## gas-phase dissociation iPrOH⁺ → CH3CHOH⁺ + CH3, parent molecule: isopropanol
ωB97M-V//ωB97X-D3(BJ) results
remark: not checked against measurements
dissociation energy D_0: 0.44 eV

## gas-phase dissociation BF3(NHMe2)⁺ (in loosely held pieces) → BF2(NHMe2)⁺ + F
ωB97M-V//ωB97X-D3(BJ) results
remark: not checked against measurements
dissociation energy D_0: 3.09 eV

## fragmentation pathway [Zr(O)H]⁺ → ZrH + [O]⁺ (gas phase)
ωB97M-V//ωB97X-D3(BJ) results
remark: not checked against measurements; a ground state's spin is unsure
dissociation energy D_0: 14.72 eV

## the gas-phase dissociation SiCpH3⁺ → SiCpH2 + H⁺
ωB97M-V//ωB97X-D3(BJ) results
remark: not checked against measurements
dissociation energy D_0: 9.23 eV

## gas-phase dissociation CuCp(CNMe)⁻ → CuCp⁻ + CNMe, CNMe: methyl isocyanide
ωB97M-V//ωB97X-D3(BJ) results
remark: not checked against measurements; a structure keeps a stray imaginary mode; the ion is at best metastable; a dipole-bound anion wouldn't show in this basis
dissociation energy D_0: 1.23 eV

## WOBr⁺ → WO⁺ + Br (gas phase)
ωB97M-V//ωB97X-D3(BJ) results
remark: not checked against measurements
dissociation energy D_0: 3.36 eV

## the gas-phase dissociation MoO2HCl⁻ → MoO2H + Cl⁻
ωB97M-V//ωB97X-D3(BJ) results
remark: not checked against measurements
dissociation energy D_0: 3.43 eV

## gas-phase dissociation MoMeCl5⁻ → MoCl5 + CH3⁻
ωB97M-V//ωB97X-D3(BJ) results
remark: not checked against measurements; far from the other functionals
dissociation energy D_0: 4.76 eV

## the gas-phase dissociation ZnEt(NHtBu)⁻ → ZnEt⁻ + NHtBu
ωB97M-V//ωB97X-D3(BJ) results
remark: not checked against measurements; the ion is at best metastable
dissociation energy D_0: 2.21 eV

## fragmentation pathway [SnF<sub>2</sub>Br]⁺ → SnFBr + [F]⁺ (gas phase)
ωB97M-V//ωB97X-D3(BJ) results
remark: not checked against measurements
dissociation energy D_0: 10.96 eV

## the gas-phase dissociation MnH⁺ → Mn + H⁺
ωB97M-V//ωB97X-D3(BJ) results
remark: not checked against measurements
dissociation energy D_0: 7.92 eV

## the gas-phase dissociation Se(OH)(OEt)⁻ → Se(OH)⁻ + OEt
ωB97M-V//ωB97X-D3(BJ) results
remark: not checked against measurements; a structure keeps a stray imaginary mode
dissociation energy D_0: 1.35 eV